Calculated properties

compound  system  method  remark  most stable charge state over the full Si bandgap [e]
O dangling bond (backed by one Si) with added H near the interface of SiO2 on Si(001) (model 4)  3.1 Å from interface 2 on the amorphous SiO₂ side  r2SCAN  one site in one model; shallow levels aren't counted; a lower structure may be missing  0.00
O vacancy near the interface of HfO₂/SiO₂ on the Si(001) substrate  0.2 Å into the Si from interface 4, the lower (001) face of Si against SiO2, at a site bonded to 2 Si  HSE06  one site in one model; shallow levels aren't counted  0.00
Si dangling bond (backed by three Si) with added OH near the interface of HfO2 on Si(001)  0.6 Å inside the Si from interface 1, where its top (001) surface meets HfO₂  r2SCAN  one site in one model; shallow levels aren't counted; a lower structure may be missing  0.00
vacant O site near the junction of Si₄O₅N₂ with the (001) surface of Si  a-Si₄O₅N₂ side, 1.3 Å from interface 2, site with 2 Si nearest neighbors  TASK  one site in one model; shallow levels aren't counted  0.00
complex of F with a Si dangling bond (three Si neighbors) in the vicinity of the Si(001)/Al₂O₃ interface  0.9 Å inside the Si from interface 1, where its top (001) surface meets Al₂O₃  HISS  one site in one model; shallow levels aren't counted; a lower structure may be missing; the passivant also bonds to other atoms  0.00
O vacancy near the interface of ZrO₂/SiO₂ on the Si(001) substrate  SiO₂ side of interface 1 between the upper Si(001) surface and amorphous SiO₂, depth 2.2 Å, site coordinated to 2 Si  TASK  one site in one model; shallow levels aren't counted  0.00
vacant O site near the junction of Si₂N₂O with the (001) surface of Si  0.1 Å deep on the Si side of interface 2, 2 Si bonds at the site  HISS  one site in one model; shallow levels aren't counted  0.00
O vacancy near the interface of Hf₀.₅Zr₀.₅O₂/SiO₂ on the Si(001) substrate  SiO₂ side of interface 1 between the upper Si(001) surface and amorphous SiO₂, depth 0.1 Å, site coordinated to 2 Si  TASK  one site in one model; shallow levels aren't counted  0.00